Calculated properties

rutile stannic oxide in #136, Ga_Sn defect, charge 0, spin 1/2, about C2v symmetry, nucleus: Sn with 6 O at 2.05 to 2.09 Å, 4.75 Å from the atom with the most spin
functional: HSE06 hybrid DFT
remark: the isotropic part lacks core polarization
isotropic component of the tin-119 hyperfine tensor: 11.7 MHz
anisotropic ¹¹⁹Sn hyperfine coupling constant b (A∥ = a + 2b): 0.44 MHz